Simulation summary

We ran GAM on Heusler TiRu$_2$Ga (Fm$\bar{3}$m, cubic) and found that its N(E) within ~0.2 eV of E$_F$ is 0.952 states/eV per atom, its Fermi velocity averaged over the Fermi surface is 2.985 10⁵ m/s, its Hill shear modulus is 109.3 GPa, its E$_{VRH}$ is 278.0 GPa, its c$_{11}$ is 314.8 GPa and its c$_{12}$ is 147.1 GPa.
We ran revTPSS on dibarium pyrophosphate (C2/m, monoclinic) and found that its calculated direct gap E$_g$,dir is 5.392 eV.